CCC(ads) → C2(ads) + C(ads) on Mo(111); optB88-vdW//rev-vdW-DF2 (remark: the same calculation in rev-vdW-DF2 missed its lab check); Ea from the adsorbed reactant: 0.68 eV
decomposition of surface-bound CH3C(CH)C(CH2)CH3 to surface-bound CH3C(CH)C(CH)CH3 and hydrogen adatom on Ru(10-11); RPBE//rev-vdW-DF2; Ea from the adsorbed reactant: 0.28 eV